First-principles data

Ir3 Rh1(0001) surface (P6₃/mmc), film 4.4 angstroms in thickness; PBEsol+DMFT; largest persistent d-electron local moment in the paramagnet: 0.168 μB; largest equal-time local magnetic moment of any d shell: 1.303 μB; quasi-particle mass in units of the bare band mass: 1.061
Ni3Ti-type TiPt₃, vanadium substitutional on Ti (site 2 of 2), 1 out of 8; r2SCAN; mean density of states in a window of roughly ±0.4 eV centred on EF: 0.547 states/eV per atom; spin polarization near the Fermi level: 18.37 %; total magnetization of the cell: 1.673 μB; largest local magnetic moment (spin contribution): 1.764 μB
Ni1 O2 Sb1(110) surface (C222₁), film 8.8 angstroms in thickness; PBEsol+U; net magnetic moment μ: 0.25 μ_B/atom
Ti2Pt3 (Cmcm), (010) surface, 4.7 Å film; PBEsol; mean density of states in a window of roughly ±0.2 eV centred on EF: 0.933 states/eV per atom
Cd1 F7 Tl1 Zr1 (Cmcm), Cu substitutional on Cd, 1 out of 4; HSE06; calculated widest gap in the density of states around EF: 3.917 eV; calculated highest occupied to lowest unoccupied eigenvalue gap: 3.917 eV; total magnetization of the cell: 1 μB; largest local magnetic moment (spin contribution): 0.871 μB
Ba1 In1 Zn1 (C2/m); PBEsol; average volume per atom: 27.6 Å3/atom
ordered CaGa₁.₅Al₀.₅(010) surface (Cm), film 4.5 angstroms in thickness; HSEsol; calculated band gap Eg: 0.00 eV
As3 Ga5 Se3 (Pmm2), Ge substitutional on As (site 1 of 2), 1 out of 12; r²SCAN+D3(BJ)-ATM; substitution energy E_sub: 1.38 eV